First-principles data

Ag4SSe3 (space group Pm)
functional: r2SCAN-L
remark: doubtful: the cell and its end members may not have kept one structure
mixing energy relative to AgSe and AgS in the C2/m structure: 3.628 meV atom⁻¹